Calculated properties

formula  space group  case  functional  remark  surface energy [J/m²]
Ge3SeTe2  P3m1, #156  (11-20) face, d_slab = 10.2 Å  LAK  doubtful: it includes the strain energy of another functional's geometry  0.27
BeCdZnTe3  P3m1  (11-20) surface, 8.5 Å film  HSE06 hybrid DFT  -  0.19
VIrCuGa  F-43m, #216  (110) face, d_slab = 18.9 Å  BEEF-vdW  doubtful: it includes the strain energy of another functional's geometry  1.74
Zr6GeBi2  P-62m, #189  (10-10) face, d_slab = 19.8 Å  HSE06 hybrid DFT  doubtful: it includes the strain energy of another functional's geometry  1.39
YScN2  R-3m, #166  (10-10) face, d_slab = 6.7 Å  HSE12  doubtful: it includes the strain energy of another functional's geometry  3.08
Fe3Al2B2  Cmmm  (110) surface, 8.5 Å film  HISS  doubtful: it includes the strain energy of another functional's geometry  2.00
K2CdSnS4  C2  (100) surface, 10.6 Å film  r2SCAN meta-GGA  -  0.29
ScAgSn  P-6m2  (11-20) surface, 9.3 Å film  WC  doubtful: it includes the strain energy of another functional's geometry  1.21
Co2V2O7 (cobalt pyrovanadate)  C2/m, #12  (010) face, d_slab = 12.7 Å  GGA-PBEsol  -  0.50
Zr2Fe3Si  P63/mmc, #194  (10-10) face, d_slab = 12.8 Å  GGA-PBEsol  -  2.70
TlFeS2  C2/m, #12  (100) face, d_slab = 5.0 Å  GGA-PBEsol  doubtful  0.23
Fe5Ir  P4/mmm, #123  (101) face, d_slab = 10.7 Å  optB88-vdW  doubtful: it includes the strain energy of another functional's geometry  2.96
Ru3GeSi2  P4/mmm, #123  (110) face, d_slab = 4.2 Å  r2SCAN meta-GGA  -  1.73
Mo4BSi  P4/mcc, #124  (101) face, d_slab = 7.4 Å  PET-OMAD-S (machine-learned potential)  -  2.87
Mg3Rh2Zn4  C2/m, #12  (001) face, d_slab = 7.7 Å  GGA-PBEsol  -  1.02
ZrIrCoZn  F-43m, #216  (110) face, d_slab = 8.7 Å  MS-PBEl  doubtful: it includes the strain energy of another functional's geometry  2.07
CuBiSF2  Cmcm, #63  (110) face, d_slab = 14.7 Å  HSE06 hybrid DFT  -  0.18
Y6Al2O  Fm-3m, #225  (111) face, d_slab = 5.5 Å  HISS  doubtful: it includes the strain energy of another functional's geometry  1.08
BaSrZnP2  Cmc21, #36  (100) face, d_slab = 8.5 Å  DFT-LDA  doubtful: it includes the strain energy of another functional's geometry  1.03
ScZrRuIn  P4mm, #99  (110) face, d_slab = 6.8 Å  HISS  doubtful: it includes the strain energy of another functional's geometry  1.77
BaRh2Zn  R-3m, #166  (11-20) face, d_slab = 4.4 Å  r²SCAN+SOC  -  1.14
RbLiCdS2  C2/m  (010) surface, 4.2 Å film  HISS  doubtful: it includes the strain energy of another functional's geometry  0.38
AlSb  Cm  (010) surface, 6.4 Å film  r2SCAN meta-GGA  doubtful: it includes the strain energy of another functional's geometry  0.31
NaCl-type neptunium monoselenide  -  (110) face, d_slab = 6.0 Å  HSE06 hybrid DFT  doubtful: it includes the strain energy of another functional's geometry  0.33
PdCu  R-3m, #166  (11-20) face, d_slab = 9.4 Å  r²SCAN+SOC  doubtful: it includes the strain energy of another functional's geometry  1.75
Ca2AlF8  C2/m  (100) surface, 4.4 Å film  mBEEF  doubtful: it includes the strain energy of another functional's geometry  0.73
Ba2Ag3Se2S2  I4/mmm  (100) surface, 7.1 Å film  r2SCAN meta-GGA  -  0.45
MgScAu2Si2  P-6m2, #187  (11-20) face, d_slab = 6.3 Å  HSEsol+SOC  doubtful: it includes the strain energy of another functional's geometry  1.54
Mg3PtAu2  P4/mmm  (101) surface, 6.0 Å film  r2SCAN meta-GGA  -  1.22
TiTaCu  P4/nmm, #129  (100) face, d_slab = 4.8 Å  HSEsol  doubtful: it includes the strain energy of another functional's geometry  2.42
LaGa4Al  Cmcm  (110) surface, 8.6 Å film  SG4  doubtful: it includes the strain energy of another functional's geometry  0.86
Mg2TiAu3  P4/mmm, #123  (110) face, d_slab = 4.5 Å  r2SCAN meta-GGA  -  1.10